Compound  Space group  System  Method  Remark  Result
Ni2Cu3 intermetallic  P-3m1, No. 164  -  MACE-MPA-0 (machine-learned potential)  -  atomic volume 13 Å^3/atom
Nb2Co3Ni3 intermetallic  C222, No. 21  -  MACE-MPA-0 (machine-learned potential)  -  compression modulus 223 GPa
Sc3N2 (scandium nitride)  P-3m1, No. 164  +1% equibiaxial strain in (0001)  PET-OMat-S (machine-learned potential)  without LO-TO splitting  ω_max(Γ) 519 cm-1
GeIBr  C2/m  -  DD-RSH-CAM  -  calculated lowest direct band-gap energy E_dir 3.102 eV
C2Hf4SbTe  P-6m2, No. 187  -  PET-OMat-S (machine-learned potential)  -  G_H 80.48 GPa; VRH Young's modulus 203.4 GPa; elastic constant C11 231.0 GPa; elastic constant C12 81.04 GPa; elastic constant C13 109.3 GPa; elastic constant C33 231.2 GPa
L12 Rh3Ta  -  under uniaxial strain of -2.4% in the [001] direction  HISS+SOC  -  frequency of the lowest Γ-point optical mode (negative values denote imaginary frequencies) 130.6 cm-1
Cu2TiSnO6  Pmm2  -  DFT-PBEsol  not the ground state; doubtful: it includes the strain energy of another functional's geometry  formation energy per atom -1.5 eV atom⁻¹
CoMn intermetallic  R-3m, No. 166  -  MEAM (force field)  without LO-TO splitting  ω_max(Γ) 253 cm-1
Zr2O (zirconium oxide)  P4_2/mnm, No. 136  -  DFT-PBEsol  -  atomic volume 16 Å^3/atom
Rb2Li2Cd2SeS3  C2  -  DFT-HSE06  -  calculated band gap E_g 2.9 eV
Al3Bi3Ga2P2  R3m, No. 160  -  DFT-HSE06  -  atomic volume 27 Å^3/atom
ZrAlGe  P-62m  -  PET-OMat-S (machine-learned potential)  -  atomic volume 18 Å^3/atom
Al2Ba2GeSiZn4  Amm2, No. 38  under uniaxial strain of -2.25% in the [001] direction, other dimensions fixed  DFT-r2SCAN  -  calculated band gap E_g 0.0 eV
RuAl5 intermetallic  I4/mcm, No. 140  -  DFT-HSE06  -  D(E) averaged from about 0.4 eV below to about 0.4 eV above E_F 0.362 states/eV per atom
BaIn2P2  R-3m  -  DFT-PBEsol  doubtful: the gap is so narrow that the bands may be crossed or inverted  calculated lowest direct band-gap energy E_dir 0.043 eV
GeHf4InN2  P-6m2, No. 187  -  DFT-PBEsol  -  frequency of the lowest Γ-point optical mode (negative values denote imaginary frequencies) 56.13 cm-1; phonon-limited basal-plane resistivity at 300 K 22.04 μΩ·cm; phonon contribution to the c-axis resistivity at 300 K 49.59 μΩ·cm; λ_ep 0.451; electron mean free path λ (300 K) 5.887 nm